First-principles data

1. the gas-phase dissociative ionization e⁻ + SbMe2(tBu) → SbMe2 + tBu⁺ + 2 e⁻: CCSD(T)//ωB97X-D3(BJ) (remark: not checked against measurements) minimum energy thermochemically required for the reaction at 0 K 9.02 eV
2. a-Ga-Zn-O (cation ratio Ga:Zn = 1:1), O atom (bonded to 2 Ga and 1 Zn; 3.35 Å from the defect) at an O vacancy (charge +2; the missing O was bonded to 1 Ga and 2 Zn; nearest metals Zn at 2.5 Å, Zn at 2.5 Å, Ga at 2.8 Å, Ga at 3.1 Å and Ga at 3.4 Å): r²SCAN (remark: such values missed their lab check; a learned potential made the glass; includes a lasting rearrangement of the glass) ¹⁷O quadrupole coupling constant (C_Q) 3.72 MHz, η_Q 0.83
3. initially bare CoSi2(111), ending in a Si-Co-Si trilayer, after adsorbing 12.8 Cl per nm², reaction 1/2 Cl2(g) → Cl(surface), 1.10 nm² cell: RPBE//r2SCAN+rVV10 (remark: not checked against measurements; a rebuilt layer, which a real surface needn't reach) mean reaction energy between zero coverage and this coverage -1.38 eV, incremental reaction energy, averaged from 8.2 per nm² up to this coverage -0.81 eV
4. Ho-doped polar orthorhombic ZrO2 (Pca2₁) with Ho on 6.25% of cation sites and charge-compensating vacancies on 1.56% of O sites, σ = 0, Zr30Ho2O63 SQS (one configuration), homogeneous P reversal through Pbcm, O anions traversing the metal planes: DFT-LDA (remark: the same calculation in r2SCAN+rVV10 missed its lab check; real films switch at far lower fields) E_c,int from the path's maximum slope, forward direction 16.1 MV/cm, intrinsic E_c from the steepest slope of the path (backward) 14.7 MV/cm
5. cubic yttrium(III) oxide (space group Ia-3, no. 206), F_O-Ca_Y associate, charge -1, spin 1/2, on the Y site with 6 O at a mean 2.28 Å, about C1 symmetry, nucleus: Y with 6 O at 2.24 to 2.38 Å, 3.82 Å from the atom with the most spin: PBEsol on HSE06 geometries N↑ − N↓ in the atom's Voronoi cell 0.125 electrons
6. amorphous phase of In-Ga-Zn-O with 3:2:1 cation stoichiometry, H atom (of a hydroxyl; nearest O at 0.969 and 2.38 Å; its O has In at 2.21 Å (which has 6 O), In at 2.22 Å (5 O), In at 2.55 Å (4 O)) at interstitial H (charge -1; as a hydroxyl; nearest metals In at 2.6 Å, Ga at 2.6 Å, In at 2.6 Å, In at 2.6 Å and Ga at 2.9 Å): r²SCAN (remark: such values missed their lab check, which had only other elements; a learned potential made the glass; it may ionize in a larger cell; metals trap two of the electrons, and in HSE06 such forms are almost never as stable as charge +1) quadrupolar coupling C_Q(²H) 0.290 MHz, η_Q 0.03
7. MgZnSe2 (space group P-4m2), K at the Zn position, ordered phase of the alloy: HSE (remark: a lower state may be missing; a further charge may be stable; not checked against measurements) maximum stable charge state, q_max 1 e, lowest stable charge state q -1 e
8. zinc-blende ZnS (space group F-43m), Ni on Zn's site, in its lowest form at each charge: HSE (remark: not checked against measurements) minimum principal component of the elastic dipole tensor, charge state -1, Fermi level at the valence band maximum (positive for expansion) -3.3 eV, middle principal elastic dipole moment at charge -1, Fermi level at VBM (sign convention: positive expands the crystal) -1.5 eV, largest principal value of the elastic dipole tensor in charge state -1 with the Fermi level at the VBM (positive for lattice expansion) -1.5 eV
9. m-zirconium oxide, Pb_Zr defect, charge +1, spin 1/2, about C1 symmetry, nucleus: Zr with 7 O at 2.08 to 2.23 Å, 2.08 Å from the atom with the most spin: PBEsol on HSE06 geometries (remark: the isotropic part is numerically unsure by about 3 MHz; the isotropic part lacks core polarization) ⁹¹Zr isotropic hyperfine coupling constant 10.7 MHz
10. hexagonal lanthanum(III) oxide, Y_La-Sr_La associate, charge 0, spin 1/2, about C1 symmetry, nucleus: Sr with 7 O at 2.42 to 2.88 Å, part of the defect, 2.72 Å from the atom with the most spin: r2SCAN on HSE06 geometries (remark: a lower, rearranged state exists) ⁸⁷Sr quadrupolar coupling constant C_Q 54.1 MHz, N↑ − N↓ in the atom's Voronoi cell -0.006 electrons
11. clean TiN(100) surface, one impact of a neutral 50 eV Ar atom, incident at 55° from the normal, on a line that passes 1.89 Å from N at the top and 1.72 Å from Ti 0.2 Å below the top, slab at 0 K: r2SCAN molecular dynamics (remark: one trajectory, not a mean) max. Ar depth relative to the highest host atom (positive below, negative above) -0.95 Å, smallest projectile–N internuclear distance during the collision 1.46 Å, smallest projectile–Ti internuclear distance during the collision 1.93 Å, maximum recoil energy of any Ti target atom 2.72 eV, maximum recoil energy of any N target atom 9.73 eV
12. zirconium diboride (space group P6/mmm, no. 191), Pd_Zr defect: optB86b-vdW on r2SCAN geometries (remark: not checked against measurements; may not be converged with the cell's size) heat of solution of palladium (references: bulk Pd and bulk Zr) 5.01 eV